First-principles data

Task: estimate the PET-OMat-S (machine-learned potential) result for SrCa3Pt2Pd [R-3m] (R-3m configuration, 50% heteroatomic pairs).
Answer: ΔE relative to the R3m ordered structure (50% unlike pairs) 0.084 meV/atom

Task: estimate the SevenNet-0 (machine-learned potential) result for LaY3Zn3Ga [R3m] (R3m configuration, 25% heteroatomic pairs).
Answer: ΔE relative to the R3m ordered structure (50% unlike pairs) -0.490 meV/atom